Calculated properties

| Formula | Space group | System | Functional | Remark | Direct multiphonon capture cross-section at 300 K (electron capture at charge +6) [cm²] |
|---|---|---|---|---|---|
| monoclinic HfO2 | P21/c | S on O's site, on the O site with 3 Hf neighbours at a mean 2.08 Å, net spin 0 μB at charge +6 and 1 μB at charge +5, in a metastable form at charge +5 | DD-r2SCAN + one-dimensional multiphonon theory with HSE06 coupling | it has rearranged away from the named sites; the same atoms are lower as another defect; one charge is never the lowest (negative U); an unsure charge correction; the carrier changes its orbital on the way; from an extrapolated curve; other routes probably dominate; such values missed their lab check badly, and real capture can be far faster | 6.8e-20 |